DFT results

Formula	Symmetry	Case	Method	Remark	Result	experiment
NaCaLaI₆	P312, no. 149	(11-20)-oriented surface, 7.9 Å thick layer	DFT-PBE	-	E_vac − E_VBM 6.35 eV	-
Fe₆Co₃PdNi₂	Cmmm, no. 65	-	DFT-PBE	doubtful: it includes the strain energy of another functional's geometry	ΔH_f 0.02 eV per atom	-
MgFeB₄	P6/mmm, no. 191	In_Mg, 1 of 4 replaced	DFT-PBE	-	unit-cell edge length a 3.017 angstrom; c-axis lattice parameter 6.779 angstrom; average distance from the impurity site to the 12 nearest atoms 2.570 angstrom; relative change in volume per atom 3.485 %	-
Al₈Te₂Se₃S₃	Cm, no. 8	free-standing 2D crystal, layer number N = 1	r²SCAN+D3(BJ)	doubtful	E_vac − E_VBM 5.46 eV	-
NaCrO₂	C2/m, no. 12	Na_Cr⁰, 32-atom host supercell	DFT-PBEsol	-	average outward relaxation of the first-neighbor shell around the defect 0.182 angstrom; maximum host-atom displacement 0.208 angstrom	-
CrO2	-	(100) film, about 9 Å thick, with Se for the outermost O	DFT-PBEsol	-	net magnetic moment μ 0.69 μB per atom	-
L21 FeCo₂Ge	-	(110)-oriented surface, 8.0 Å thick layer	PET-OMat-S (machine-learned potential)	-	surface energy 1.57 J/m2	-
Zn₂SSe	P3m1, no. 156	(11-20)-oriented surface, 7.9 Å thick layer	HSE06@PBE	-	calculated min. direct gap 3.308 eV	-
ZnS	I-4m2, no. 119	Hᵢ⁰, 32-atom supercell at -1% (001) epitaxial strain	DFT-PBEsol	-	calculated maximum gap around the Fermi energy 1.688 eV; calculated occupied-unoccupied gap 0.017 eV	undoped ZnS (phase not stated): band gap = 3.67 eV
Ni	Fm-3m, no. 225	Fe_Ni, 1 of 27 replaced	DFT-PBE	-	substitutional energy -0.42 eV	-
In₂SeS	Pmn2₁, no. 31	(100)-oriented surface, 8.2 Å thick layer	HSE06@PBE	-	E_vac − E_VBM 6.28 eV	-
In₃Al₃SbP₂As₃	P31m, no. 157	-	r²SCAN+D3(BJ)	-	effective mass of electrons 0.11 m_0	-